Computed values

Q: What does HSE06 give for MgZn5STe2Se3 in Pm?
A: The enthalpy of mixing ΔH_mix from the Pm end members MgZn₅SSe₅ and MgZn₅STe₅ is 4.370 meV/atom.

Task: estimate the B1WC result for MgSSe₂Te₃Zn₅ in Pm (remark: doubtful: it includes the strain energy of another functional's geometry).
Answer: enthalpy of mixing ΔH_mix from the Pm end members MgZn₅SSe₅ and MgZn₅STe₅ 20.16 meV/atom